At the HSE06 level, an O atom (bonded to 2 Si at 1.62 to 1.65 Å with an angle of 137°; 3.8 Å from the defect's centre; 0.5 Å into the amorphous SiO2 from the interface) at a Si dangling bond (backed by three Si, a centre of the Pb family) (charge +1; 1.5 Å into the Si from the interface) in a stack of SiO2 on Si(111) (remark: one small model of the interface) shows a ground-state O partial charge from intrinsic atomic orbitals of -0.90 e.
According to HSE06, an O atom (bonded to 1 H at 1.00 Å, 2 In at 2.18 to 2.30 Å and 1 Al at 2.23 Å; bonded to the added H and Al; 6.7 Å into the amorphous In3GaZn2O8 from the interface) at Al on In's site with added H (charge +1; 6.9 Å into the amorphous In3GaZn2O8 from the interface) in a stack of a-Al2O3/a-In3GaZn2O8 stack (remark: one small model of the interface) has a ground-state O partial charge from intrinsic atomic orbitals of -0.74 e.